Computed values

clean (100) surface of TiN, MoCl5 adsorbed on a full inhibitor layer of pyridine (bound by pyridine → C5H4N* + ½ H2; 4.5 per nm²), less one molecule per cell,, surface cell area 1.78 nm²
functional: transition-state theory on rev-vdW-DF2//r2SCAN+rVV10
remark: not checked against measurements; with estimated vibrations
Arrhenius activation energy of molecular desorption (400 °C): 2.36 eV
log10 of the rate constant of molecular desorption in s⁻¹ (250 °C): -3.5
log10 of the rate constant of molecular desorption in s⁻¹ (400 °C): 1.6
log10 of the rate constant of molecular desorption in s⁻¹ (550 °C): 4.8